## amorphous In-Ga-Zn oxide (In:Ga:Zn = 2:3:1), In atom (bonded to 5 O at 2.10 to 2.20 Å), defect-free, quenched sample 7
r²SCAN results
remark: such values missed their lab check, which had only other elements; a learned potential made the glass
¹¹⁵In nuclear quadrupole coupling constant (C_Q): 201 MHz
electric-field-gradient (EFG) asymmetry η: 0.22

## SiH2I adsorbed on the Si-terminated NiSi2(111) surface pre-covered by 7.8 Cl nm⁻², supercell area of 1.15 nm²
optB88-vdW//rev-vdW-DF2 results
remark: the same calculation in rev-vdW-DF2 missed its lab check on clean surfaces; the surface itself rearranges
formation energy (gas-phase references: SiH4, HI, H2): -0.02 eV
change in E_ads with respect to the pristine surface (positive = less strongly bound): 1.60 eV

## amorphous Ga2O3, O atom (bonded to 3 Ga at 1.88 to 1.90 Å), defect-free, quenched sample 6
r²SCAN results
remark: such values missed their lab check; a learned potential made the glass
electric quadrupole coupling constant C_Q of the O-17 nucleus: 4.60 MHz
electric-field-gradient (EFG) asymmetry η: 0.22

## H_i in a-In-Y-O (In:Y = 5:1), site average, E_F at the conduction-band edge, referenced to ½H2
HSE results
remark: a learned potential made the glass; not checked against measurements; some of its traps are shallow in r2SCAN, and may ionise in a larger cell
defect formation energy E^f[X^q] for q = -1: 0.65 eV

## oxygen-vacancy–nitrogen complex near the interface of an amorphous HfO2 film on amorphous SiO2, 5.5 Å from interface 1 on the amorphous HfO2 side
TASK results
remark: one site in one model; a metastable level in HSE06; includes a wider rearrangement of the stack; the same calculation in HSE06 missed its lab check
thermodynamic transition level ε(+2/+1) relative to the valence band maximum of amorphous HfO2: 1.57 eV

## amorphous Al2O3 on amorphous InGaZnO4, O atom (bonded to 4 Al at 1.85 to 1.98 Å; 4.0 Å from the defect's centre; 1.1 Å into the amorphous Al2O3 from the interface) at an O vacancy (charge +2; 5.1 Å into the amorphous Al2O3 from the interface) in a stack
PBEsol ΔSCF on HSE06 geometries results
remark: atoms' shifts narrowly missed their lab check; one small model of the interface; includes a wider rearrangement of the stack
O 1s final-state shift, referenced to the mean peak position in the interior of the pristine amorphous Al2O3: -0.04 eV

## Hf0.5Zr0.5O2:La,Cl (Pbcn, La cation fraction 6.25%, Cl anion fraction 3.12%), cell and ions relaxed to zero stress, single Hf15Zr15La2O62Cl2 SQS cell
r2SCAN+rVV10 results
Bader charge of La (average): 2.17 e
Bader charge of Hf (average): 2.73 e
Bader charge of Zr (average): 2.68 e
Bader charge of Cl (average): -0.72 e
Bader charge of O (average): -1.35 e

## hydroxylated wurtzite ZnO(0001) (5.6 bridging OH/nm²), Sn atom (in C3H9O3Sn; bonded to 3 O, and to 2 O of the surface) of the adsorbed product of the step O-H* + Sn(OMe)4 → O-Sn(OMe)3* + MeOH, at a coverage of 0.92/nm²
PBEsol ΔSCF on r2SCAN+rVV10 geometries results
remark: not checked against measurements; the slab has an unscreened polarization field; the product may have lower forms
core-level Sn 3d5/2 binding-energy shift (relative to Sn bonded to 4 O in gaseous Sn(OMe)4): -3.22 eV

## SiHCl3 adsorbate on a clean GaAs(110) substrate, coverage 0.74 per nm², reacted: split into SiHCl2 (on As) and Cl (on Ga), 1 Si-Cl bond opened
HSE06-D3//r2SCAN+rVV10 results
remark: the same calculation in r2SCAN+rVV10 missed its lab check; other products may be lower
reaction energy for chemisorption from the gas, with reaction at the surface (negative = exothermic): -1.44 eV

## loss of one H atom from adsorbed PH2 to the Cu(111) surface, leaving PH* and H*
harmonic transition-state theory on rev-vdW-DF2 results
remark: this method missed its lab check on barriers
decadic logarithm of the forward rate coefficient in s⁻¹ at 200 °C: 8.0
decadic logarithm of the forward rate coefficient in s⁻¹ at 300 °C: 8.8
decadic logarithm of the forward rate coefficient in s⁻¹ at 400 °C: 9.4
log10 of the reverse rate constant in s⁻¹ at 300 °C, per site at unit coverages: 8.2

## amorphous Si4O5N2, reaction Si-O + HBr → Si-Br + H-O of one molecule with one Si-O bond, at one 1.61 Å bond picked as typical, with the attacked Si bonded to 3 O and 1 N, and the leaving O to 2 Si at an angle of 149° to the bond
rev-vdW-DF2 on r2SCAN+rVV10 geometries results
remark: barely checked against measurements; a learned potential made the glass; probably about 0.2 eV too low, to judge by coupled cluster on molecules; the attacked bond doesn't fully break
barrier height ΔE‡ relative to the infinitely separated molecule and glass: 2.12 eV
barrier height from the molecule's lowest-energy configuration adjacent to the bond: 0.63 eV

## HZO (HfZrO4) (space group No. 65), Mn atom occupying a Zr lattice site, each chemical potential set to the energy per atom of the pure element
HSE results
remark: a hybrid suits this metal reservoir poorly; not checked against measurements
formation energy E_f of the defect with charge -1 for a Fermi level at the top of the valence band: 8.03 eV
formation energy E_f of the defect with charge -2 for a Fermi level at the top of the valence band: 10.73 eV